DFT results

Task: estimate the DFT-r2SCAN result for orthorhombic Pd₂LiCd₅ [Cmmm, No. 65].
Answer: formation energy -0.32 eV/atom

Task: estimate the DFT-r2SCAN result for γ-TaNO.
Answer: formation energy -2.13 eV/atom

Task: estimate the r2SCAN+rVV10 result for rhombohedral Ti₂SSeTe₂ [R3m, No. 160] (remark: doubtful: it includes the strain energy of another functional's geometry).
Answer: formation energy -1.02 eV/atom

Q: What does DFT (LDA) give for orthorhombic Fe₆MnPdB₄ [Amm2, No. 38] (remark: doubtful: it includes the strain energy of another functional's geometry)?
A: The formation energy is -0.24 eV/atom.

Task: estimate the optPBE-vdW result for monoclinic Zr₃Ti₃C₄ [C2, No. 5].
Answer: formation energy -0.68 eV/atom

Q: What does SG4 give for cubic MgYPdCu [F-43m, No. 216]?
A: The formation energy is -0.44 eV/atom.

Task: estimate the r2SCAN+SOC result for stannite Cu₂HgGeTe₄ [I-42m, No. 121] (remark: doubtful: it includes the strain energy of another functional's geometry).
Answer: formation energy -0.15 eV/atom

Q: What does DFT-HSE06 give for hexagonal CoPt₅ [P-62m, No. 189] (remark: doubtful: the run may have ended in a false, metastable or unconverged electronic or spin state)?
A: The formation energy is -0.12 eV/atom.